compound  symmetry  case  method  net magnetic moment μ [μB/atom]  measured
Co2Pt2PdNi  P4mm  +1.5% biaxial strain in the (001) plane  mBEEF  1.02  -
MnS2  P-3m1, #164  -  LDA+SOC  0.89  -
Co3B  I-42m, #121  -  DFT-r2SCAN  1.10  Co3B (Fe3C type, Pnma): saturation moment per atom 0.833 μB
Co2FeSi  Pm-3m, #221  -  BEEF-vdW  1.25  Co2FeSi (full Heusler, Fm-3m): saturation moment per atom 1.48 μB